DFT results

| crystal | space group | system | theory | result |
|---|---|---|---|---|
| BaZrS3 (barium zirconium trisulfide) | I4/mcm | - | derived from perturbation theory for the dielectric response (r2SCAN) | largest principal refractive index 2.90; largest principal Born charge of Zr 7.66 e |
| KTaSiO5 | Pba2 | - | DFT-r2SCAN | volume 13.5 Å³/atom |
| Cu3Al | I4/mmm | - | r2SCAN, from the optical spectrum | plasma energy of the free electrons 8.73 eV |
| LiBePdBr5 | P21/m | - | r2SCAN, of the electrons alone, at long wavelengths | birefringence 0.479; refractive index 2.009 |
| V2O5 (divanadium pentoxide) | Pnma | - | derived from perturbation theory for the dielectric response (r2SCAN) | largest principal refractive index 2.34; largest principal Born charge of V 6.29 e |
| NaBaSb | P63/mmc | - | DFT-PBE | density 4.40 g/cm³; energy above competing phases 44 meV/atom; cohesive energy 2.72 eV/atom |
| K4BaBi2 | R3m | - | DFT-r2SCAN | net moment 0.00 μB/atom |
| ThSbAs | I4/mmm | - | r2SCAN+rVV10 | volume 26.5 Å³/atom |
| TiNiPt2 | P4/mmm | element: Ni | DFT-r2SCAN | mean screening shift of Ni 2p3/2 -0.29 eV |
| RhIrP | F-43m | - | DFT-r2SCAN | volume 14.1 Å³/atom |
| SnNbS2 | P63/mmc | - | DFT-r2SCAN | lightness L* 68; least plasma energy over polarisations 2.15 eV; plasmonic quality −ε1/ε2 at 633 nm 0.00 |
| Ag4CoScO4 | P2/m | - | DFT-r2SCAN | width of the hyperbolic range of photon energy 0.58 eV; chroma C* 2; lightness L* 57; redness a* 1; yellowness b* -2; least plasma energy over polarisations 0.75 eV |